DFT results

Mn3Co4Ga (space group #139) | r2SCAN | V_zz at the Co nucleus 0.56 ×10²¹ V/m² | quadrupole asymmetry parameter for cobalt 0.25 | modulus of the cobalt nuclear quadrupole coupling e²Qq/h 5.67 MHz | highest NQR transition frequency for Co 1.21 MHz | V_zz at the Ga nucleus 0.15 ×10²¹ V/m² | quadrupole asymmetry parameter for gallium 0.00
C7H7BrSe (space group #33) | r2SCAN+rVV10 | V_zz at the Se nucleus -53.9 ×10²¹ V/m² | quadrupole asymmetry parameter for selenium 0.58 | V_zz at the Br nucleus 72.9 ×10²¹ V/m² | quadrupole asymmetry parameter for bromine 0.08 | modulus of the bromine nuclear quadrupole coupling e²Qq/h 544 MHz | highest NQR transition frequency for Br 272 MHz